DFT (r2SCAN) predicts that Mn22SiC6 in Fm-3m has an average Bader charge of Mn of 0.43 e, an average Bader charge of Si of -0.58 e and an average Bader charge of C of -1.47 e.